DFT results

| formula | space group | case | functional | remark | result |
|---|---|---|---|---|---|
| orthorhombic InTeS(001) | #63 | d_slab = 14.2 Å | DFT (LDA) | - | near-Fermi-level density of states (DOS, window half-width ≈ 0.2 eV) 0.290 states/eV per atom |
| orthorhombic SnNiSb(010) | #31 | d_slab = 10.9 Å | DFT (r2SCAN) | doubtful | near-Fermi-level density of states (DOS, window half-width ≈ 0.2 eV) 0.549 states/eV per atom |
| orthorhombic Sc5PS4 | #71 | - | HISS | - | near-Fermi-level density of states (DOS, window half-width ≈ 0.2 eV) 0.379 states/eV per atom |
| orthorhombic YB(100) | #63 | d_slab = 5.3 Å | DFT (LDA) | - | near-Fermi-level density of states (DOS, window half-width ≈ 0.2 eV) 0.787 states/eV per atom |
| tetragonal Rh5Ti4Sc(110) | #123 | d_slab = 8.4 Å | HSE12s | - | near-Fermi-level density of states (DOS, window half-width ≈ 0.2 eV) 0.454 states/eV per atom |
| Ca4Sr8Ba | - | (100) film, ca. 7 Å thick, in the ordered crystal's own setting | HISS | - | near-Fermi-level density of states (DOS, window half-width ≈ 0.2 eV) 1.022 states/eV per atom |
| MnRuNiGa | F-43m | (110) surface, 4.1 Å film | DFT-PBEsol | - | near-Fermi-level density of states (DOS, window half-width ≈ 0.2 eV) 0.960 states/eV per atom; highest spin magnetic moment among all atomic sites 3.142 Bohr magnetons |
| cubic AlCuRhHf | #216 | - | DFT (r2SCAN) | - | near-Fermi-level density of states (DOS, window half-width ≈ 0.2 eV) 0.551 states/eV per atom; mean Fermi velocity ⟨v_F⟩ 4.475 10⁵ m/s |